amorphous InGaZnO4 (a-InGaZnO4), In atom (bonded to 5 O; 3.51 Å from the defect) at interstitial H (charge -1; as H on metal; nearest metals Ga at 1.6 Å, Ga at 2.1 Å, Zn at 3.3 Å, In at 3.3 Å and Ga at 3.3 Å)
functional: HSE06 on r2SCAN geometries
remark: such values missed their lab check, which had only other elements; a learned potential made the glass; usually not the lowest form at this charge
quadrupole coupling C_Q of ¹¹⁵In: 288 MHz